{"formula": "Cs2Pb2Br3Cl3", "sg": "Cm", "xc": "DFT (PBEsol)", "mean electron mass [electron masses]": 0.64}